Within HSE03, Bi3Pd4 (I4/mmm, No. 139) is found to have a DOS within ~0.2 eV of EF of 0.277 states/eV per atom.

Fe3As (Pm-3m, No. 221) was studied in PBEsol, where its DOS within ~0.2 eV of EF equals 1.447 states/eV per atom, its avg. Fermi velocity vF equals 2.101 10⁵ m/s, its spin polarisation in the vicinity of the Fermi level equals -26.87 %, its Hill-averaged shear modulus GH equals 21.68 GPa, its Hill-averaged Young's modulus equals 57.56 GPa and its C11 equals 64.60 GPa.

Within r²SCAN, V4AuCuC2 (P-6m2) is found to have a DOS within ~0.2 eV of EF of 0.679 states/eV per atom.

Within OFR2, K2N2Cl (C2/m, No. 12) is found to have a DOS within ~0.2 eV of EF of 0.540 states/eV per atom.

The (110) surface of RhMo4V5 (P4/mmm, No. 123) (slab thickness = 6.4 Å) was studied in HSE12 (remark: doubtful), where its DOS within ~0.2 eV of EF equals 0.693 states/eV per atom.

The (110) surface of AlCu8 (I4/mmm, No. 139) (slab thickness = 10.8 Å) was studied in r²SCAN+D3(BJ)-ATM (remark: doubtful), where its DOS within ~0.2 eV of EF equals 0.379 states/eV per atom.

The (100) surface of Sc2MoGa5 (I4mm) (15.3 Å film) was studied in vdW-DF-C09, where its DOS within ~0.2 eV of EF equals 0.529 states/eV per atom.

Within HISS, a thin film exposing the (110) face of InPdPtY (thickness ~12 Å, Al replacing the outermost In atoms) (remark: doubtful) is found to have a DOS within ~0.2 eV of EF of 0.493 states/eV per atom.

Within optB86b-vdW, a sheet of VPtSe3Te (Pm) (1 layer) is found to have a DOS within ~0.2 eV of EF of 0.380 states/eV per atom, a spin polarisation in the vicinity of the Fermi level of 69.79 % and a highest spin moment of any atom of 1.082 μB.

Ge4C (R-3m, No. 166) was studied in r²SCAN, where its DOS within ~0.2 eV of EF equals 0.053 states/eV per atom.

Within r²SCAN+SOC, the (001) surface of Rh2Ta (I41/amd, No. 141) (slab thickness = 6.0 Å) is found to have a DOS within ~0.2 eV of EF of 0.539 states/eV per atom.

Within PBEsol, the (100) surface of RuTa8 (I4/mmm, No. 139) (slab thickness = 9.7 Å) is found to have a DOS within ~0.2 eV of EF of 0.997 states/eV per atom.

The (11-20) surface of HfScN2 (R-3m, No. 166) (slab thickness = 6.3 Å) was studied in r²SCAN (remark: doubtful), where its DOS within ~0.2 eV of EF equals 0.634 states/eV per atom.

Within r²SCAN, the (110) surface of Ir8Ru (I4/mmm, No. 139) (slab thickness = 5.7 Å) (remark: doubtful) is found to have a DOS within ~0.2 eV of EF of 1.196 states/eV per atom.

Within r²SCAN, the (110) surface of Ga2Mg4N (I41/amd, No. 141) (slab thickness = 4.5 Å) (remark: doubtful) is found to have a DOS within ~0.2 eV of EF of 0.224 states/eV per atom.

AlCu2Ni (I-4m2, No. 119) was studied in HSE06, where its DOS within ~0.2 eV of EF equals 0.316 states/eV per atom and its avg. Fermi velocity vF equals 9.114 10⁵ m/s.